Computed values

When an O atom (bonded to 1 In and 2 Ga; 3.54 Å from the defect) at an O vacancy (charge +2; the missing O was bonded to 1 Ga and 2 Zn; nearest metals Zn at 2.3 Å, Ga at 2.3 Å, Ga at 3.0 Å, Zn at 3.2 Å and Ga at 3.8 Å) in low-density amorphous structure of InGaZnO<sub>4</sub> at 5.53 grams per cubic centimetre is calculated with r²SCAN (remark: not checked against measurements; a learned potential made the glass; includes a lasting rearrangement of the glass; without the cell's charged background, about 0.2 eV higher per unit of positive charge; with the core hole its sign may differ), the initial-state O 1s binding-energy shift (relative to its element's mean in the defect-free film) is 0.45 eV and the initial-state O 1s binding-energy shift (relative to the same atom without the defect) is 0.14 eV.